Calculated properties

## TiCs3Te3 in C2/m
r²SCAN+rVV10 results
largest sphere-integrated spin magnetic moment: 0.45 μ_B

## InFe2Sc in Pmma
r²SCAN results
largest sphere-integrated spin magnetic moment: 2.58 μ_B
ΔE (lowest non-altermagnetic order minus lowest altermagnetic order): -301 meV per magnetic atom